When Pt_Al in Al$_3$Ta(110) (Al-terminated, top-plane site) is calculated with r²SCAN+rVV10 on rescaled rev-vdW-DF2 geometries (remark: the same calculation in rev-vdW-DF2 missed its lab check on pure metals), the ΔE$_{sub}$ (Pt from Pt(s), Al to Al(s)) is -0.61 eV and the energy change on moving the impurity to this site from an equivalent site 5.3 Å below the surface is 0.08 eV. We ran CCSD(T)//ωB97X-D3(BJ) on the reaction NbH$_5$(g) → NbH$_4$(g) + H(g) (remark: not checked against measurements) and found that its bond cleavage energy at 0 K is 2.39 eV. We ran transition-state theory on HSE06-D3(BJ)//r²SCAN+rVV10 on the reaction C4H12NOSi* + H2 → C4H13NOSi + H* at a full inhibitor layer of bis(dimethylamino)dimethylsilane (bound by SiMe2(NMe2)2 + H* → SiC4H12N* + C2H7N; 1.7 per nm²) on amorphous HfO$_2$ with 6.7 OH per 100 Å² of surface (1.19 nm² cell, gas at 10 Pa) (remark: r2SCAN+rVV10 missed its lab check on layers' densities and losses; one patch of a glass that a learned potential made) and found that its log10 of the net rate per site in s⁻¹ at 150 °C, ignoring competing reactions is -21.1, its log10 of the net rate per site in s⁻¹ at 250 °C, ignoring competing reactions is -15.4, its log10 of the net rate per site in s⁻¹ at 350 °C, ignoring competing reactions is -11.6 and its log10 of the net rate per site in s⁻¹ at 450 °C, ignoring competing reactions is -8.9. We ran DD-PBE0 on HSE06 geometries on a vacancy of Zn next to interstitial H in wurtzite ZnO (P63mc) (charge 0, spin 1/2, about C1 symmetry, nucleus: Zn with 4 O at 1.94 to 2.00 Å, 2.0 Å from the atom with the most spin, the higher in isotropic coupling's size of 2 such) (remark: the isotropic part lacks core polarization) and found that its isotropic hyperfine coupling constant of ⁶⁷Zn is -19.8 MHz and its ⁶⁷Zn dipolar hyperfine coupling T (A∥ = a$_{iso}$ + 2T) is -2.02 MHz.